Calculated properties

We ran HSE06 on r2SCAN geometries on an O atom (bonded to 1 In, 1 Ga and 2 Zn; to 1 In, 1 Ga and 1 Zn without the defect; 2.60 Å from the defect) at interstitial H (charge -1; as a hydroxyl; nearest metals Ga at 2.4 Å, In at 2.5 Å, In at 2.7 Å, In at 2.9 Å and In at 3.1 Å) in amorphous InGaZnO4 (remark: such values missed their lab check; a learned potential made the glass; metals trap two of the electrons, and in HSE06 such forms are almost never as stable as charge +1; includes a lasting rearrangement of the glass) and found that its ¹⁷O QCC (C_Q) is 4.07 MHz.